Simulation summary

## β-Si3N4(0001) with 6.0 OH and 6.0 NH per nm², carrying the product of O-H* + MoF6 → O-MoF5* + HF, reaction MoF5* + H2 → MoHF4* + HF, 1.50 nm² cell
HSE06-D3(BJ)//r2SCAN+rVV10 results
remark: not checked against measurements; the slab has a lower form
E_a from the adsorbed state: 1.46 eV
transition-state level, with the zero of energy at the separated reactants: 1.40 eV
reaction energy with the products still adsorbed, referenced to the separated reactants: 0.42 eV
energy of the separated products relative to the separated reactants: 0.90 eV
energy required to desorb the gaseous product: 0.48 eV

## amorphous InGaZnO4 (cooled at 3 K/ps), Zn atom (bonded to 3 O and 1 H; to 4 O without the defect; 1.71 Å from the defect) at an O vacancy holding two H (charge 0; as two H on metals; the missing O was bonded to 1 In, 1 Ga and 2 Zn; nearest metals Ga at 1.9 Å, Zn at 2.2 Å, In at 2.4 Å, Zn at 2.5 Å and Ga at 3.5 Å)
HSE06 on r2SCAN geometries results
remark: such values missed their lab check; a learned potential made the glass
⁶⁷Zn NMR quadrupolar coupling parameter C_Q: 12.8 MHz

## bare NiAl (110) substrate, surface Al atom (bonded to 6 Ni and 2 Al, and to Cl of the adsorbate; 0.2 Å above the adsorbate-free surface's top heavy atom; one of 2 alike) beside intact adsorbed AlCl3, coverage 1.08 per nm²
RPBE ΔSCF on r2SCAN+rVV10 geometries results
remark: its lab check passed, but had no case like this; its calibration, in a metal, may not carry over
E_B(Al 2p3/2) (E_F = 0, calibrated to one experimental line): 72.92 eV

## Si-terminated C54 TiSi2(010) under a thin melt-quenched Al2O3 layer, layer of 49 atoms per nm², mean of 2 samples, cut with its top layer 0.72 Å above the next (Ti) layer, 163 Å² surface cell, with a the shortest axis and c the longest
PBEsol + Boltzmann transport results
remark: the same calculation in r2SCAN missed its lab check on pure metals; a learned potential made the layer; the bare face reconstructs in this cell
non-specularity 1 − p of electron scattering (0 if specular): 0.822
Δρ·d per surface, thick-film limit, averaged over current directions: 15.93 μΩ cm nm
resistivity size-effect coefficient per surface, Δρ × t, thick-film limit, transport along [100]: 15.59 μΩ cm nm
resistivity size-effect coefficient per surface, Δρ × t, thick-film limit, transport along [001]: 16.28 μΩ cm nm

## adsorbate-free (111) surface of CoSi2 with Si/Co/Si as its top three atomic layers, surface Si atom (bonded to 3 Co and 2 Si, and to N of the adsorbate; level with the adsorbate-free surface's top heavy atom; one of 2 alike) beside intact adsorbed SiH2(NMe2)2, coverage 0.91 per nm²
r2SCAN on r2SCAN+rVV10 geometries results
remark: partly dissociated, with a bond stretched by over 18%
ground-state partial charge on Si from Bader analysis: 1.07 e
q_Bader(Si) with the core hole (hole charge included): 0.18 e

## Si(100)-(2×1) with two F atoms per dimer, one at each end, N atom (in C5H5N; bonded to 2 C, and to Si of the surface) of reacted pyridine (inserted into a surface Si-Si bond), coverage 0.85 per nm²
r2SCAN ΔSCF on r2SCAN+rVV10 geometries results
remark: not checked against measurements; other products may be lower
core-level N 1s binding-energy shift (relative to N bonded to 2 C in gaseous pyridine): 0.14 eV
initial-state part of the N 1s shift (relative to N bonded to 2 C in gaseous pyridine): 2.49 eV
final-state (screening) part of the N 1s shift (relative to N bonded to 2 C in gaseous pyridine): -2.35 eV

## an O vacancy near the interface of amorphous HfO2 on amorphous InGaZn4O7, 6.7 Å into the amorphous InGaZn4O7 from interface 1, total charge +2, reaction: H in the O vacancy + H on a nearby anion → the vacancy + H2
HISS + transition-state theory with a kT/h prefactor results
remark: one path at one site in one model; not checked against measurements
log10 of the backward rate constant in s⁻¹, including ZPE correction, at 125 °C: 6.9
log10 of the backward rate constant in s⁻¹, including ZPE correction, at 400 °C: 9.6

## Ir [Fm-3m], O migration by the interstitial mechanism, under 1 bar each of H2O and H2, as if the solution stayed dilute and no compound formed
r2SCAN + harmonic transition-state theory results
remark: this method missed its lab check on diffusivities
base-10 logarithm of the permeability in atoms per meter per second at 100 °C: -75.1
base-10 logarithm of the permeability in atoms per meter per second at 400 °C: -32.5
base-10 logarithm of the permeability in atoms per meter per second at 800 °C: -12.6

## clean Ru(0001), reaction [C4H9S]* + HfI4 → I* + [C4H9S]HfI3 at a full inhibitor layer of butanethiol (bound by BuSH → C4H9S* + ½ H2; 5.7 per nm²), less one molecule per cell,, 1.57 nm² cell, gas at 10 Pa
transition-state theory on rev-vdW-DF2//r2SCAN+rVV10 results
remark: not checked against measurements; a lower path may exist; from a constrained structure, not a true saddle; the separated products may be too high; the top may be a constrained point on the way into the layer; with estimated vibrations
log₁₀ of the net reaction rate per surface site (s⁻¹) at 150 °C, side reactions ignored: -17.6
log₁₀ of the net reaction rate per surface site (s⁻¹) at 250 °C, side reactions ignored: -14.5
log₁₀ of the net reaction rate per surface site (s⁻¹) at 350 °C, side reactions ignored: -12.3

## isolated neutral Sn–Pb atom pair, lowest electronic state found, classical scattering by the repulsive part of the potential, by centre-of-mass energy
scalar-relativistic Hartree-Fock results
remark: not checked against measurements
diffusion cross section at 100 eV: 5.96 Å²
diffusion cross section at 300 eV: 3.96 Å²
diffusion cross section at 1000 eV: 2.31 Å²
diffusion cross section at 3000 eV: 1.29 Å²

## GaAs [#216], in uniaxial strain normal to (100), lateral lattice held
r²SCAN results
Ga-As bond length (most elongated bond of this type) under a tensile strain of 0%: 2.455 Å
Ga-As bond length (most elongated bond of this type) under a tensile strain of 1.2%: 2.465 Å
Ga-As bond length (most elongated bond of this type) under a tensile strain of 3%: 2.480 Å
Ga-As bond length (most elongated bond of this type) under a tensile strain of 6%: 2.505 Å
Ga-As bond length (most elongated bond of this type) under a tensile strain of 9%: 2.531 Å
Ga-As bond length (most elongated bond of this type) under a tensile strain of 12%: 2.557 Å

## gas-phase dissociation CMe2 → CMe + CH3
r2SCAN-D4//ωB97X-D3(BJ) results
remark: not checked against measurements; a ground state's spin is unsure
BDE at 0 K: 3.29 eV

## Si0.5Ge0.5(100)-(2×1), with one Cl on each dimer atom, after adsorbing 3.3 O per nm², removal of one surface atom as GeO(g), 1.23 nm² cell
RPBE//r2SCAN+rVV10 results
remark: not checked against measurements; a rebuilt layer, which a real surface needn't reach; an upper bound; one random arrangement of the alloy
energy of removal at the most favourable site found, using surface ligands where any are needed: 3.14 eV

## intermediate in the aqueous cleavage of the Si-H bond of Si(OSiH3)3-H (a cluster model of silicon's native oxide) by water (helped by HF), 3 further explicit waters, etchant at 1 mol/L, associative path; at this point: adduct
B3LYP-D4/C-PCM results
interatomic distance r(Si-H) for the bond to the departing group: 1.484 Å

## Ni in fcc Cu: grain-boundary diffusion, Σ9 (221)[1-10] symmetric tilt
RPBE results
remark: the same calculation in r2SCAN missed its lab check
segregation energy relative to the most stable site in bulk Cu (negative = favourable): 0.00 eV

## the reaction Al(CH2CHCH2)Cl2* → Al(CH2CHCH2)Cl* + Cl* on Al/Ir-terminated IrAl(110)
rev-vdW-DF2 results
remark: this method puts whole depositions too far uphill
reaction energy E_rxn, non-interacting separate adsorbates: 0.07 eV

## gas-phase dissociative ionization e⁻ + InMe3(NMe3) → InMe2(NMe3) + CH3⁺ + 2 e⁻
PBE0-D3(BJ)//ωB97X-D3(BJ) results
remark: not checked against measurements
thermochemical threshold at 0 K: 12.73 eV

## one Cr atom on free-standing monolayer h-BN with a single B vacancy, at 2% biaxial tension
RPBE on r2SCAN+rVV10 geometries results
remark: the same calculation in r2SCAN+rVV10 missed its lab check
−ΔE_ads at the most stable site, relative to the free atom: 8.62 eV
energy of the transition state for crossing the sheet, with the free atom as zero: -7.37 eV

## Ca3Ni4Ga4 [#217], r2SCAN structure
r2SCAN + Boltzmann transport with a constant mean free path results
remark: this method missed its lab check; the bands' parts of the mean Hall coefficient nearly cancel, so unequal scattering could change even its sign
effective carrier density derived from the magnitude of the averaged Hall coefficient at 295 K: 1.71 ×10²² cm⁻³
μ_H/λ at 295 K (mean free path λ in nm): 1.58 cm²/(V s)

## 4H-SiC, H_i-V_Si, 4H polytype, charge -1, spin 1, on the hexagonal site of Si, about C3v symmetry, nucleus: Si with 4 C at 1.83 to 1.90 Å, 1.83 Å from the atom with the most spin, mean of 3 alike
HSE results
remark: the isotropic part lacks core polarization
²⁹Si principal hyperfine coupling constant (smallest in magnitude): 12.4 MHz
²⁹Si A-tensor principal component of second-largest magnitude: 12.6 MHz
²⁹Si HF tensor principal value A_ii (largest in magnitude): 12.8 MHz

## polar orthorhombic (space group No. 29) ZrO2 with Si on 6.25% of cation sites, the dopants arranged to fill adjacent cation planes normal to c in turn, stress-free, Zr30Si2O64 cell, single domain, axis 1 the long one and 3 along the polarization as counted from fluorite
r²SCAN results
remark: not checked against measurements
e33: -1.48 C m⁻²
e31: -1.89 C m⁻²
e32: -2.06 C m⁻²
e15: -0.31 C m⁻²
e24: 0.73 C m⁻²

## aqueous [Cu(HO2)(H2O)4]⁺, square pyramidal, doublet, ligand bound by 1 O, protonated at O; ligand, in any protonation state: peroxide
B3LYP-D4/C-PCM with no outer waters results
bond distance d(O–H) for the H with the most positive atomic charge: 0.972 Å
zero-point energy correction: 302.2 kJ mol⁻¹
ligancy of Cu: 5

## reaction Rh(CH2CHCH2)(CO)2(g) + 1/2 NH3(g) → Rh(s) + 5/6 CH3CHCH2(g) + 1/2 HCN(g) + 2 CO(g) + 1/2 H2(g)
RPBE//rev-vdW-DF2 results
remark: this method missed its lab check, putting depositions too far uphill
E_elec(products) − E_elec(reactants): 1.85 eV
free energy change of the reaction at 200 °C, 1 bar of each gas: 0.07 eV
free energy change of the reaction at 300 °C, 1 bar of each gas: -0.25 eV
free energy change of the reaction at 400 °C, 1 bar of each gas: -0.57 eV

## amorphous SiO2 surface with an OH density of 4.1 nm⁻², tricarbonyl(2,3-dimethylbutadiene)ruthenium adsorbed on a full inhibitor layer of butylphosphonic acid (bound by BuPO3H2 + OH* → PC4H10O3* + H2O; 3.4 per nm²), less one molecule per cell,, 1.45 nm² cell, gas at 10 Pa
transition-state theory on rev-vdW-DF2//r2SCAN+rVV10 results
remark: not checked against measurements; one patch of a glass that a learned potential made; the slab has a lower form; with estimated vibrations
log10 of the equilibrium fractional coverage by the intact molecule at 250 °C, ignoring reactions: -8.4